{"formula": "Rh(hfac)(CO)2(ads) → Rh(hfac)(CO)(ads) + CO(ads) on Rh(211) bearing 4.5 Si atoms per square nanometre", "case": "1.78 nm² cell, hfac: hexafluoroacetylacetonate", "xc": "RPBE//rev-vdW-DF2", "remark": "DFT didn't follow the whole path", "ETS − EIS, with the adsorbed reactant as initial state [eV]": 0.20, "apparent activation energy relative to the gas-phase reactant [eV]": -0.21}
{"formula": "the reaction COH* → OH* + C* on Al-terminated NiAl(100)", "xc": "rev-vdW-DF2", "remark": "this method missed its lab check; the saddle has no imaginary mode on a rigid slab", "ETS − EIS, with the adsorbed reactant as initial state [eV]": 0.32}
{"formula": "Ru(dmpd)2* → Ru(CH3C(CH)CHC(CH2)CH3)(dmpd)* + H* on Ru(10-15) with 5.9 NH nm⁻² preadsorbed", "case": "1.69 nm² cell, dmpd: 2,4-dimethylpentadienyl", "xc": "r2SCAN+rVV10//rev-vdW-DF2", "remark": "the same calculation in rev-vdW-DF2 missed its lab check on clean surfaces' barriers; the layer rearranges into a higher form than its reference, and a lower one may exist; the search may have missed a lower arrangement of the layer", "ETS − EIS, with the adsorbed reactant as initial state [eV]": 0.22, "apparent activation energy relative to the gas-phase reactant [eV]": -1.98}
{"formula": "dissociation of adsorbed CH3OH into adsorbed CH3O and H on the Ir(211) surface precovered with 1.6 MeCp ligands per nm²", "case": "1.82 nm² cell", "xc": "RPBE//rev-vdW-DF2", "ETS − EIS, with the adsorbed reactant as initial state [eV]": 0.45, "reverse Ea relative to isolated adsorbed products [eV]": 1.12}